Compound  Space group  Case  Method  Remark  Result
gas-phase reaction MoO2Br2 + SiH3OH → MoO(OSiH3)(OH)Br2  -  second reactant: a molecular model of a lone silanol, in its smallest model; surface modeled: silica  ωB97X-D3(BJ)  -  product H-O distance for the bond that was broken 4.13 Å; MBO(H···O) for the cleaved bond in the product 0.00; length of the newly formed Mo–O bond in the product 1.84 Å; Mayer bond order between the newly bonded Mo and O atoms in the product 1.03; length of the newly formed H–O bond in the product 0.97 Å; Mayer bond order between the newly bonded H and O atoms in the product 0.93
amorphous In-Zn oxide (In:Zn = 1:3)  -  O atom (bonded to 2 In and 2 Zn; 3.39 Å from the defect) at an O vacancy holding one H (charge -1; as H on metal; the missing O was bonded to 4 Zn; nearest metals Zn at 1.3 Å, Zn at 1.7 Å, Zn at 1.7 Å, Zn at 2.8 Å and In at 3.3 Å)  DFT (r2SCAN)  such values missed their lab check; a learned potential made the glass; it may ionize in a larger cell; metals trap two of the electrons, and in HSE06 such forms are almost never as stable as charge +1; includes a lasting rearrangement of the glass  nuclear quadrupole coupling constant C_Q of ¹⁷O -1.38 MHz; asymmetry parameter of the nuclear quadrupole interaction 0.59
low-density a-InGaZnO4 (ρ = 5.24 g/cm³)  -  O atom (bonded to 1 In, 1 Ga and 1 Zn at 1.84 to 2.08 Å) (the higher in coupling of 2 such), quenched structure 5, no defects  HSE06 on r²SCAN geometries  such values missed their lab check; a learned potential made the glass  nuclear quadrupole coupling constant C_Q of ¹⁷O 4.65 MHz
monoclinic HfO2  -  phosphorus incorporated on the hafnium sublattice (PHf)  DD-RSH-CAM  -  dNN(P–O) at q = +1 1.51 Å; off-centre displacement of the P atom at charge +1 0.68 Å; dNN(P–O) at q = -1 1.63 Å; off-centre displacement of the P atom at charge -1 0.60 Å
gaseous PO(OH)  -  name: hydroxooxophosphorus  ωB97M-V without VV10//ωB97X-D3(BJ)  not checked against measurements  static isotropic electronic polarizability α_iso 4.56 Å3
amorphous phase of In-Ga-Zn-O with 1:2:1 cation stoichiometry  -  O atom (bonded to 1 In and 3 Ga; 3.33 Å from the defect) at interstitial H (charge -1; as a hydroxyl; nearest metals Ga at 2.5 Å, Ga at 2.6 Å, Ga at 2.6 Å, Ga at 2.6 Å and In at 2.6 Å)  DFT (r2SCAN)  such values missed their lab check; a learned potential made the glass; metals trap two of the electrons, and in HSE06 such forms are almost never as stable as charge +1  nuclear quadrupole coupling constant C_Q of ¹⁷O 3.81 MHz; asymmetry parameter of the nuclear quadrupole interaction 0.75
the second transition state in the aqueous cleavage of the Si-O bond of Si(OH)F2-OH by water  -  3 further explicit waters, in pure water, associative path; at this point: Si-O breaks and 2 H transfers  ωB97M-V/SMD//B3LYP-D4  -  Wiberg bond index of the Si–O bond to the leaving group 0.52; q_IAO(central Si) 1.97 e; leaving-oxygen IAO charge -0.86 e
a-Al2O3 with a surface OH coverage of 7.2 per nm²  -  reaction C2H5O* + H2 → EtOH + H* at a full inhibitor layer of ethanol (bound by EtOH + OH* → C2H5O* + H2O; 5.4 per nm²), 1.11 nm² supercell  r²SCAN+rVV10  one patch of a glass that a learned potential made; the reference surface relaxed to a lower form; the slab has a lower form  dTS(H–O) of the bond formed in the reaction 1.33 Å; dTS(H–Al) of the bond formed in the reaction 1.77 Å; interatomic H–H distance at the TS for a bond that breaks 0.91 Å; shorter of the two scissile oxygen–aluminum bond distances at the transition state 1.87 Å; oxygen–aluminum distance in the transition state for the longer of the two such bonds broken in the reaction 2.98 Å; lower bound on the imaginary frequency along the reaction coordinate at the transition state 354 cm⁻¹
Si(110) covered with adsorbed hydrogen  -  reaction SnCl2(g) + H* → SnHCl2* (insertion in a surface bond) at a surface Si atom, 1.25 nm² supercell  HSE06-D3(BJ)//r²SCAN+rVV10 with a ωB97M-V cluster correction  not checked against measurements  energy barrier relative to the adsorbed reactants 1.78 eV; energy of the transition state with respect to the infinitely separated reactants 1.13 eV; reverse barrier height 1.65 eV; overall activation energy (maximum energy increase from any state to any later state) 1.78 eV
gas-phase reaction Ge(CH2tBu)Cl3 → GeCl3 + CH2tBu  -  -  a collision-limit estimate on r²SCAN-D4//PBE0-D3(BJ)  not checked against measurements  upper-bound log10 k(p→∞) at 200 °C, with k in s⁻¹ -11.5; upper-bound log10 k(p→∞) at 300 °C, with k in s⁻¹ -5.9; upper-bound log10 k(p→∞) at 400 °C, with k in s⁻¹ -2.0
CH3Cl(ads) on PtSi(011) (b < a < c setting) with outermost Si layer  -  -  rev-vdW-DF2  -  ΔZPE of adsorption 0.02 eV; Bader charge on the adsorbate (net) 0.06 e; adsorbate-induced work function change, one adsorbate per 1.58 nm² -0.49 eV; upper end of the adsorbate's harmonic vibrational spectrum 3094 cm⁻¹
oxygen replacing one aluminum atom in the outermost layer of the (110) surface of IrAl terminated by aluminum and iridium  -  O shifts off the site during geometry optimization  rev-vdW-DF2  this method missed its lab check on pure metals  energy to replace one aluminum atom with oxygen, using gaseous H2O minus H2 as the source and solid aluminum as the sink 3.40 eV
a free-standing (11-20) film of 10 cation layers cut from wurtzite (P63mc) ZnO  -  with 1 × (O added as a peroxide) on each face per 29 Å² cell  one-shot HSE06 on r²SCAN+rVV10 orbitals and geometries  not checked against measurements  E_surf (mean of both faces, relative to the crystal and free O2 at 0 K) 1.62 J/m^2; 0 K formation energy E_form relative to wurtzite bulk (P63mc) and O2(g) 294.3 meV per cation; ΔE_rxn for bare film + O2 → surface peroxide, per O added (negative if exothermic) 1.055 eV; ionisation energy change ΔIE from the bare film (bulk band-edge reference, two-face average) 0.44 eV
amorphous phase of In-Ga-Zn-O with 1:1:4 cation stoichiometry  -  hydroxyl's O at interstitial H (charge +1)  LAK with a full core hole on r²SCAN geometries  such values missed their lab check; a learned potential made the glass; some sites include a lasting rearrangement of the glass  standard deviation (1σ) of the O K-edge absorption centroid shift over 15 sites 0.26 eV; shift in the centre of gravity of the O K-edge absorption with respect to the same atom in the absence of the defect, mean across the 3 sites with 1 Ga and 2 Zn bonded neighbours 1.05 eV; shift in the centre of gravity of the O K-edge absorption with respect to the same atom in the absence of the defect, mean across the 4 sites with 1 In and 2 Zn bonded neighbours 1.14 eV; shift of the centroid of the O K-edge absorption (relative to the same atom without the defect, mean over the 3 sites where it's bonded to 3 Zn) 0.81 eV
N at the Σ9 (221)[1-10] symmetric tilt grain boundary in fcc Cu  -  interstitial, 2.61 solute atoms per nm²  DFT (r2SCAN)  -  closest N-Cu approach 2.00 Å; Bader-analysis charge state of the nitrogen solute (negative = electrons gained) -1.19 e; change in grain boundary normal expansion with respect to the clean boundary 0.09 Å
CuAl2  I4/mcm  freestanding 1.87-nm-thick (101)-oriented thin film, 30 atomic planes, both surfaces ending in Al 0.34 Å above the adjacent Cu plane as cut  DFT (r2SCAN)  this method missed its lab check on elements' work functions  electron work function 4.61 eV
interstitial H atom at the TiN(111)/Al3Sc(111) coincidence interface with N termination on the TiN side  -  one solute per 0.87 nm² of interface, lattice-matched at 1:4 surface cells with a 0° twist, mismatch strain of -3.4% and -3.4% taken up by TiN  DFT (r2SCAN)  not checked against measurements; an idealized interface, with no sites tried inside the TiN  E_seg at the most stable site, relative to a bulk Al3Sc interstitial site (negative = bound) -0.90 eV
near-interface V_O, monoclinic HfO2(001) on amorphous SiO2  -  2.5 Å into the monoclinic HfO2 from interface 1, total charge +2, reaction: H in the O vacancy + H on a nearby anion → the vacancy + H2  r²SCAN + harmonic transition-state theory  one path at one site in one model; only H's modes are counted; no tunnelling; not checked against measurements  hydrogen/deuterium rate ratio of the forward reaction at 125 °C 2.8; hydrogen/deuterium rate ratio of the forward reaction at 400 °C 2.0; hydrogen/deuterium rate ratio of the back reaction at 125 °C 2.4; hydrogen/deuterium rate ratio of the back reaction at 400 °C 2.0
surface reaction *HCl → *Cl + *H on the Mo(110) surface already carrying 8.9 chlorine atoms per nm²  -  surface cell area 1.12 nm²  harmonic transition-state theory on rev-vdW-DF2  this method missed its lab check on clean surfaces' barriers; the barrier may be too high, as the path starts above the reactants' lowest state; the layer rearranges into a higher form than its reference, and a lower one may exist  log10 k_fwd (s⁻¹) at 200 °C 4.8; log10 k_fwd (s⁻¹) at 300 °C 6.0; log10 k_fwd (s⁻¹) at 400 °C 6.8; log10 of the reactive sticking coefficient at 300 °C, neglecting site blocking by the layer -6.4
4 ML MoSe2 film with layer sequence (AbA)(BcB)(CaC)(AcA)  -  stacking sequence read from the bottom up, capital letters denote anions  DFT (LDA)  not checked against measurements  average electrostatic potential at the atoms of layer 2 relative to those of layer 1 (layers numbered from the bottom) -53.6 mV; average electrostatic potential at the atoms of layer 3 relative to those of layer 2 (layers numbered from the bottom) -67.5 mV; average electrostatic potential at the atoms of layer 4 relative to those of layer 3 (layers numbered from the bottom) -16.1 mV
breaking of the germanium–silicon bond of Ge(OSiH3)2(SiH3)-SiH3, a cluster mimicking SiGe covered by its native oxide, by the HF2⁻ ion in water  -  3 additional explicit H₂O, etchant at 1 mol L⁻¹, associative reaction path  ωB97M-V/C-PCM//B3LYP-D4  this method missed its lab check; no saddle was found, so a constrained structure stands in for it  relative Gibbs energy of TS1 (Ge-F formation, 25 °C, separated reactants taken as zero) 55.9 kJ mol⁻¹; free energy of the second transition state (Ge–Si bond breaking) relative to the isolated reactants at 25 °C 148.1 kJ mol⁻¹; ΔG‡(TS3) relative to separated reactants (Ge–F formation + 2 H transfers, 25 °C) 140.9 kJ mol⁻¹
amorphous phase of In-Ga-Zn-O with 1:1:2 cation stoichiometry  -  Zn atom (bonded to 4 O; 3.64 Å from the defect) at an O vacancy holding one H (charge +1; as H on metal; the missing O was bonded to 3 In and 1 Zn; nearest metals Zn at 1.9 Å, In at 2.2 Å, In at 2.3 Å, In at 2.7 Å and Zn at 3.6 Å)  DFT (r2SCAN)  not checked against measurements; a learned potential made the glass; includes a lasting rearrangement of the glass; without the cell's charged background, about 0.2 eV higher per unit of positive charge; with the core hole its sign may differ  Zn 1s BE shift (initial state only) vs. mean Zn BE of the defect-free film 0.88 eV; Zn 1s binding energy shift in the initial-state approximation, relative to the same atom without the defect 0.09 eV
(101) face of alpha-cristobalite SiO2 carrying 4.9 hydroxyls per square nanometre as single silanols  -  C atom (in C9H21HfO3; bonded to H, O and 2 C; one of 3 alike) of the adsorbed product of the step O-H* + Hf(OiPr)4 → O-Hf(OiPr)3* + iPrOH, adsorbate coverage of 0.61 per nm²  r²SCAN+rVV10  the product may have lower forms  C–H bond length 1.10 Å; C–O bond length 1.42 Å; r(C-C) 1.52 Å; height above the topmost non-hydrogen atom of the adsorbate-free surface 3.0 Å
gaseous ZnCl(iPr-amd)  -  iPr-amd: N,N'-diisopropylacetamidinato  PBE0-D3(BJ)  -  d_Zn-Cl (central atom-ligand bond) 2.109 Å; smallest Zn-N interatomic distance, central atom to ligand 1.991 Å; largest Zn-N separation between central Zn and a ligand N 1.997 Å; partial charge on the central Zn from IAO population analysis 1.36 e; net Bader charge on the Zn center 1.15 e
SiF4/graphene (freestanding)  -  undissociated, 0.77 molecules/nm²  r²SCAN+rVV10  not checked against measurements  adsorbate binding energy Eb (more negative = stronger binding) -0.26 eV
the reaction TiI4(g) + 2 SiH4(g) → TiSi2(s) + 2 H2(g) + 4 HI(g)  -  -  optB88-vdW//rev-vdW-DF2  this method missed its lab check, putting depositions too far uphill  reaction energy from total electronic energies 3.05 eV; ΔG at 200 °C with each gas at 1 bar 1.21 eV; ΔG at 300 °C with each gas at 1 bar 0.87 eV; ΔG at 400 °C with each gas at 1 bar 0.52 eV
BaF2(111)  -  reaction BaI* + F* → Ba vacancy + BaFI(g) at a top Ba atom (originally bonded to 7 F), 1.48 nm² cell  r²SCAN+rVV10  not checked against measurements  energy change on desorption of the etch product 5.92 eV
3C-SiC  F-43m  Au on C's site  HSE06 + a hydrogenic model with r²SCAN's band mass  spin-orbit coupling matters here, and is left out; less sure for a partly filled d or f shell  (0/+1) donor level above the valence band 2.19 eV; donor ionization energy (0/+1) 0.04 eV
Ru(0001)-p(2×2)-O (θ = 1/4, hcp sites)  -  O atom (in C5O5W; bonded to C; one of 3 alike) of reacted W(CO)6 (split into C5O5W (on Ru) and CO (on Ru)), adsorbate coverage of 0.99 per nm²  r²SCAN on r²SCAN+rVV10 geometries  other products may be lower  Q_Bader of O (ground state) -1.10 e; Bader charge of O with the core hole (hole charge included) -0.72 e; increase in the adsorbate's Bader electron population with the core hole (an overestimate of the charge transfer) 0.91; difference between the highest and lowest initial-state O 1s shifts of like atoms 0.24 eV
gas-phase reaction Ta(OH)3 → Ta(OH)2 + OH  -  -  PBE0-D3(BJ)  -  R(Ta-O_LG) in the reactant, LG = leaving group 1.855 Å; Wiberg-Mayer bond order to the leaving group (total) 1.11; compliance-based force constant of the bond that breaks 418 N/m; atoms-in-molecules (AIM) charge on the leaving ligand in the reactant -0.64 e; vertical electronic dissociation energy (unrelaxed fragments) 566 kJ mol⁻¹
gas-phase reaction Ga(NMe2)(OiPr)2 → Ga(NMe2)(OiPr) + OiPr  -  -  a collision-limit estimate on CCSD(T)//PBE0-D3(BJ)  not checked against measurements  upper-bound log10 k(p→∞) at 200 °C, with k in s⁻¹ -23.0; upper-bound log10 k(p→∞) at 300 °C, with k in s⁻¹ -15.5; upper-bound log10 k(p→∞) at 400 °C, with k in s⁻¹ -10.2
ZB GaAs  -  complex formed by a vacancy on the arsenic sublattice and hydrogen in an interstitial position (V(As)–H(i)), charge +1, spin 1/2, about Cs symmetry, nucleus: As with 4 Ga at 2.44 to 2.48 Å, 2.48 Å from the atom with the most spin, mean of 2 alike  r²SCAN on HSE06 geometries  this charge is never the stable one  arsenic-75 quadrupolar coupling constant CQ 22.5 MHz; site spin magnetisation (Voronoi-cell integration) 0.038 electrons